Task: estimate the G₀W₀@r²SCAN result for RbNa2BP2 (I4/mmm).
Answer: theoretical excess of the least direct gap over the band gap by G0W0, before the exciton 0.00 eV

Task: estimate the G₀W₀@r²SCAN result for cesium hydride (Cmcm, #63).
Answer: theoretical excess of the least direct gap over the band gap by G0W0, before the exciton 0.07 eV

Q: What does G₀W₀@r²SCAN give for LiKP₂O₆ (C2, #5)?
A: The theoretical excess of the least direct gap over the band gap by G0W0, before the exciton is 0.16 eV.

Task: estimate the G₀W₀@r²SCAN result for lithium zinc nitride (F-43m, #216).
Answer: theoretical excess of the least direct gap over the band gap by G0W0, before the exciton 0.00 eV

Q: What does G₀W₀@r²SCAN give for GaNaSeS (Cc, #9)?
A: The theoretical excess of the least direct gap over the band gap by G0W0, before the exciton is 0.00 eV.

Q: What does G₀W₀@r²SCAN give for α-magnesium sulphate?
A: The theoretical excess of the least direct gap over the band gap by G0W0, before the exciton is 0.08 eV.

Q: What does G₀W₀@r²SCAN give for ScSr₂NaSe₄ (Cmmm, #65)?
A: The theoretical excess of the least direct gap over the band gap by G0W0, before the exciton is 0.00 eV.

Q: What does G₀W₀@r²SCAN give for H₇O₁₇K₃S₄ (P1, #1)?
A: The theoretical excess of the least direct gap over the band gap by G0W0, before the exciton is 0.05 eV.

Task: estimate the G₀W₀@r²SCAN result for lithium metaborate (P4₁2₁2, #92).
Answer: theoretical excess of the least direct gap over the band gap by G0W0, before the exciton 0.00 eV

Task: estimate the G₀W₀@r²SCAN result for vacancy-ordered double perovskite HfRb₂Br₆ (Fm-3m, #225).
Answer: theoretical excess of the least direct gap over the band gap by G0W0, before the exciton 0.00 eV

Q: What does G₀W₀@r²SCAN give for inverse spinel magnesium orthostannate (Imma, #74)?
A: The theoretical excess of the least direct gap over the band gap by G0W0, before the exciton is 0.00 eV.

Task: estimate the G₀W₀@r²SCAN result for In₄NaBr₅ (Amm2, #38).
Answer: theoretical excess of the least direct gap over the band gap by G0W0, before the exciton 0.04 eV

Task: estimate the G₀W₀@r²SCAN result for IrNaK₂F₆ (Fm-3m, #225).
Answer: theoretical excess of the least direct gap over the band gap by G0W0, before the exciton 0.00 eV

Q: What does G₀W₀@r²SCAN give for wurtzite ZnSe (P63mc)?
A: The theoretical excess of the least direct gap over the band gap by G0W0, before the exciton is 0.00 eV.

Task: estimate the G₀W₀@r²SCAN result for strontia (Cm, #8).
Answer: theoretical excess of the least direct gap over the band gap by G0W0, before the exciton 0.14 eV

Q: What does G₀W₀@r²SCAN give for vacancy-ordered double perovskite cesium titanium(IV) bromide?
A: The theoretical excess of the least direct gap over the band gap by G0W0, before the exciton is 0.02 eV.

Task: estimate the G₀W₀@r²SCAN result for BaLiP (P-6m2, #187).
Answer: theoretical excess of the least direct gap over the band gap by G0W0, before the exciton 0.00 eV

Q: What does G₀W₀@r²SCAN give for potassium hydrogen selenite (P-1, #2)?
A: The theoretical excess of the least direct gap over the band gap by G0W0, before the exciton is 0.20 eV.

Task: estimate the G₀W₀@r²SCAN result for lithium chlorate (P1, #1).
Answer: theoretical excess of the least direct gap over the band gap by G0W0, before the exciton 0.17 eV

Q: What does G₀W₀@r²SCAN give for CaLu2O4 (Fd-3m)?
A: The theoretical excess of the least direct gap over the band gap by G0W0, before the exciton is 0.14 eV.

Task: estimate the G₀W₀@r²SCAN result for SrCaO2 (R-3m).
Answer: theoretical excess of the least direct gap over the band gap by G0W0, before the exciton 0.28 eV

Task: estimate the G₀W₀@r²SCAN result for Al₂MgGeO₆ (R3, #146).
Answer: theoretical excess of the least direct gap over the band gap by G0W0, before the exciton 0.04 eV

Task: estimate the G₀W₀@r²SCAN result for PdSr₂O₃ (Immm, #71).
Answer: theoretical excess of the least direct gap over the band gap by G0W0, before the exciton 0.38 eV

Q: What does G₀W₀@r²SCAN give for KNbS2 (P63/mmc)?
A: The theoretical excess of the least direct gap over the band gap by G0W0, before the exciton is 0.38 eV.

Task: estimate the G₀W₀@r²SCAN result for K2CaSnO4 (C2/m).
Answer: theoretical excess of the least direct gap over the band gap by G0W0, before the exciton 0.00 eV

Q: What does G₀W₀@r²SCAN give for potassium trichloride (Pnma, #62)?
A: The theoretical excess of the least direct gap over the band gap by G0W0, before the exciton is 0.09 eV.

Q: What does G₀W₀@r²SCAN give for Pb₂BaCl₆ (P3, #143)?
A: The theoretical excess of the least direct gap over the band gap by G0W0, before the exciton is 0.00 eV.

Q: What does G₀W₀@r²SCAN give for Cu₃La₃Sb₄ (I-43d, #220)?
A: The theoretical excess of the least direct gap over the band gap by G0W0, before the exciton is 0.06 eV.

Task: estimate the G₀W₀@r²SCAN result for ScYCl₆ (R3, #146).
Answer: theoretical excess of the least direct gap over the band gap by G0W0, before the exciton 0.22 eV

Task: estimate the G₀W₀@r²SCAN result for low quartz (silicon dioxide).
Answer: theoretical excess of the least direct gap over the band gap by G0W0, before the exciton 0.31 eV

Q: What does G₀W₀@r²SCAN give for lithium titanium silicate (P4/nmm, #129)?
A: The theoretical excess of the least direct gap over the band gap by G0W0, before the exciton is 0.35 eV.

Q: What does G₀W₀@r²SCAN give for boron phosphate (P-43n, #218)?
A: The theoretical excess of the least direct gap over the band gap by G0W0, before the exciton is 0.00 eV.